{"compound": "non-crystalline In–Ga–Zn oxide with [In]:[Ga]:[Zn] = 3:1:1", "system": "O atom (bonded to 3 In and 1 Ga; 3.20 Å from the defect) at interstitial H (charge -1; as a hydroxyl; nearest metals Zn at 2.5 Å, Ga at 2.5 Å, Zn at 2.5 Å, In at 2.6 Å and In at 2.8 Å)", "method": "HSE06 on r²SCAN geometries", "remark": "such values missed their lab check; a learned potential made the glass; it may ionize in a larger cell; metals trap two of the electrons, and in HSE06 such forms are almost never as stable as charge +1; includes a lasting rearrangement of the glass", "C_Q (e²qQ/h) of ¹⁷O [MHz]": -2.57}
{"compound": "underdense amorphous InGaZnO₄ of density 4.75 g/cm³", "system": "O atom (bonded to 1 In, 1 Ga and 1 Zn; 3.39 Å from the defect) at interstitial H (charge -1; as a hydroxyl; nearest metals Ga at 2.4 Å, Zn at 2.7 Å, In at 2.7 Å, In at 2.9 Å and Ga at 2.9 Å)", "method": "LAK on r²SCAN geometries", "remark": "such values missed their lab check; a learned potential made the glass; it may ionize in a larger cell; metals trap two of the electrons, and in HSE06 such forms are almost never as stable as charge +1", "C_Q (e²qQ/h) of ¹⁷O [MHz]": 4.43}
{"compound": "amorphous In-Ga-Zn oxide (In:Ga:Zn = 5:1:6)", "system": "O atom (bonded to 2 In and 2 Zn at 1.94 to 2.18 Å), defect-free, quenched sample 4", "method": "r2SCAN", "remark": "such values missed their lab check; a learned potential made the glass", "C_Q (e²qQ/h) of ¹⁷O [MHz]": 1.10, "η_Q": 0.52}
{"compound": "amorphous In-Ga-Zn oxide (In:Ga:Zn = 4:2:3)", "system": "O atom (bonded to 1 In, 1 Ga and 1 Zn; 3.57 Å from the defect) at interstitial H (charge -1; as a hydroxyl; nearest metals Ga at 2.3 Å, Zn at 2.5 Å, Zn at 2.5 Å, Zn at 2.5 Å and Ga at 2.6 Å)", "method": "r2SCAN", "remark": "such values missed their lab check; a learned potential made the glass; it may ionize in a larger cell; metals trap two of the electrons, and in HSE06 such forms are almost never as stable as charge +1", "C_Q (e²qQ/h) of ¹⁷O [MHz]": 5.70, "η_Q": 0.43}
{"compound": "amorphous In-Ga-Zn oxide (In:Ga:Zn = 3:2:1)", "system": "O atom (bonded to 2 In and 1 Ga at 1.85 to 2.25 Å), defect-free, quenched sample 1", "method": "r2SCAN", "remark": "such values missed their lab check; a learned potential made the glass", "C_Q (e²qQ/h) of ¹⁷O [MHz]": 5.11, "η_Q": 0.32}
{"compound": "non-crystalline In–Ga–Zn oxide with [In]:[Ga]:[Zn] = 4:1:1", "system": "O atom (bonded to 4 In; 2.34 Å from the defect) at interstitial H (charge +1; as a hydroxyl; nearest metals In at 2.7 Å, In at 2.7 Å, In at 2.8 Å, In at 3.0 Å and In at 3.1 Å)", "method": "LAK on r²SCAN geometries", "remark": "such values missed their lab check; a learned potential made the glass; the structure isn't a minimum in HSE06; includes a lasting rearrangement of the glass", "C_Q (e²qQ/h) of ¹⁷O [MHz]": 3.09}
{"compound": "amorphous Ga-Zn-O with Ga:Zn = 5:1", "system": "O atom (bonded to 2 Ga and 1 Zn; 2.30 Å from the defect) at interstitial H (charge -1; as a hydroxyl; nearest metals Zn at 2.4 Å, Ga at 2.4 Å, Ga at 2.9 Å, Ga at 3.1 Å and Ga at 3.6 Å)", "method": "r2SCAN", "remark": "such values missed their lab check; a learned potential made the glass; metals trap two of the electrons, and in HSE06 such forms are almost never as stable as charge +1; includes a lasting rearrangement of the glass", "C_Q (e²qQ/h) of ¹⁷O [MHz]": 4.10, "η_Q": 0.53}
{"compound": "non-crystalline In–Ga–Zn oxide with [In]:[Ga]:[Zn] = 2:1:1", "system": "O atom (bonded to 2 In and 1 Zn; 3.34 Å from the defect) at an O vacancy holding one H (charge +1; as H on metal; the missing O was bonded to 4 In; nearest metals In at 2.0 Å, In at 2.3 Å, In at 2.5 Å, In at 2.7 Å and In at 3.6 Å)", "method": "HSE06 on r²SCAN geometries", "remark": "such values missed their lab check; a learned potential made the glass; the sign means little, as η is near 1", "C_Q (e²qQ/h) of ¹⁷O [MHz]": -3.48}
{"compound": "amorphous In-Zn-O with In:Zn = 1:3", "system": "O atom (bonded to 3 In and 1 Zn; 2.53 Å from the defect) at an O vacancy (charge +2; the missing O was bonded to 2 In and 1 Zn; nearest metals In at 2.3 Å, Zn at 2.3 Å, In at 2.7 Å, Zn at 2.8 Å and Zn at 2.9 Å)", "method": "HSE06 on r²SCAN geometries", "remark": "such values missed their lab check; a learned potential made the glass", "C_Q (e²qQ/h) of ¹⁷O [MHz]": 2.04}
{"compound": "non-crystalline In–Ga–Zn oxide with [In]:[Ga]:[Zn] = 3:1:2", "system": "O atom (bonded to 1 In and 3 Zn; 2.64 Å from the defect) at interstitial H (charge -1; as H on metal; nearest metals Ga at 1.6 Å, In at 2.2 Å, Zn at 3.2 Å, Zn at 3.3 Å and Zn at 3.3 Å)", "method": "r2SCAN", "remark": "such values missed their lab check; a learned potential made the glass; usually not the lowest form at this charge", "C_Q (e²qQ/h) of ¹⁷O [MHz]": 2.39, "η_Q": 0.39}
{"compound": "amorphous Ga-Zn-O with Ga:Zn = 2:1", "system": "O atom (bonded to 2 Ga and 1 Zn at 1.85 to 1.98 Å), quenched structure 1, no defects", "method": "r2SCAN", "remark": "such values missed their lab check; a learned potential made the glass", "C_Q (e²qQ/h) of ¹⁷O [MHz]": 4.19, "η_Q": 0.72}
{"compound": "amorphous In-Ga-Zn oxide (In:Ga:Zn = 1:2:1)", "system": "O atom (bonded to 1 In, 1 Ga and 2 Zn; to 1 Ga and 2 Zn without the defect; 3.78 Å from the defect) at an O vacancy holding one H (charge -1; as H on metal; the missing O was bonded to 1 In, 2 Ga and 1 Zn; nearest metals Zn at 1.8 Å, In at 2.2 Å, Ga at 2.4 Å, Ga at 3.1 Å and Zn at 3.4 Å)", "method": "r2SCAN", "remark": "such values missed their lab check; a learned potential made the glass; it may ionize in a larger cell; metals trap two of the electrons, and in HSE06 such forms are almost never as stable as charge +1", "C_Q (e²qQ/h) of ¹⁷O [MHz]": 3.76, "η_Q": 0.81}
{"compound": "non-crystalline In–Ga–Zn oxide with [In]:[Ga]:[Zn] = 10:1:1", "system": "O atom (bonded to 4 In; 3.41 Å from the defect) at interstitial H (charge -1; as a hydroxyl; nearest metals Zn at 2.5 Å, In at 2.6 Å, In at 2.6 Å, In at 3.0 Å and In at 3.3 Å)", "method": "HSE06 on r²SCAN geometries", "remark": "such values missed their lab check; a learned potential made the glass; it may ionize in a larger cell; metals trap two of the electrons, and in HSE06 such forms are almost never as stable as charge +1", "C_Q (e²qQ/h) of ¹⁷O [MHz]": -1.97}
{"compound": "amorphous In-Ga-O with In:Ga = 1:2", "system": "O atom (bonded to 3 Ga; 2.78 Å from the defect) at interstitial H (charge +1; as a hydroxyl; nearest metals Ga at 2.3 Å, In at 2.5 Å, Ga at 2.7 Å, Ga at 2.8 Å and In at 3.1 Å)", "method": "LAK on r²SCAN geometries", "remark": "such values missed their lab check; a learned potential made the glass", "C_Q (e²qQ/h) of ¹⁷O [MHz]": 6.07}
{"compound": "amorphous In₂O₃", "system": "O atom (neighbours In at 2.04 Å (which has 4 O), In at 2.08 Å (6 O), In at 2.15 Å (5 O); 2.31 Å from the defect) at an O vacancy (charge 0; the missing O was bonded to 4 In; nearest metals In at 1.8 Å, In at 2.0 Å, In at 2.6 Å, In at 3.0 Å and In at 3.7 Å)", "method": "r2SCAN", "remark": "such values missed their lab check; a learned potential made the glass; it may ionize in a larger cell", "C_Q (e²qQ/h) of ¹⁷O [MHz]": 3.62, "η_Q": 0.55}
{"compound": "non-crystalline In–Ga–Zn oxide with [In]:[Ga]:[Zn] = 5:1:3", "system": "O atom (bonded to 3 In and 1 Zn; 3.24 Å from the defect) at an O vacancy holding one H (charge +1; as H on metal; the missing O was bonded to 3 In and 1 Zn; nearest metals Zn at 1.6 Å, In at 2.1 Å, In at 2.6 Å, Zn at 3.0 Å and In at 3.0 Å)", "method": "HSE06 on r²SCAN geometries", "remark": "such values missed their lab check; a learned potential made the glass", "C_Q (e²qQ/h) of ¹⁷O [MHz]": -2.79}